Calculated properties

When the reaction N2O* → N2* + O* on Pt(111) is calculated with harmonic transition-state theory on RPBE//rev-vdW-DF2 (remark: the reactant is unbound in this method, so this means little), the decadic logarithm of the forward rate coefficient in s⁻¹ at 200 °C is 4.6, the decadic logarithm of the forward rate coefficient in s⁻¹ at 300 °C is 5.9 and the decadic logarithm of the forward rate coefficient in s⁻¹ at 400 °C is 6.8.